According to r²SCAN shifted to the HSE06 gap, Pt3Hg2O8 (space group R-3m) has a refractive index extrapolated to infinite wavelength of 2.52, an ε∞ of 6.37, a n(589 nm) of 2.70, a Δn(λ → ∞) of 0.071, a birefringence at 589 nm of 0.031 and a direct absorption onset at α = 1 μm⁻¹ of 2.86 eV.